Calculations on the splitting of surface-bound SiN(CH$_3$)$_2$ into surface-bound N(CH$_3$)$_2$ and one silicon adatom on the cobalt/silicon-terminated (100) face of CoSi with RPBE//rev-vdW-DF2 (remark: no saddle was found on the path) yield a proposed-path barrier height above the adsorbed initial state of 0.28 eV.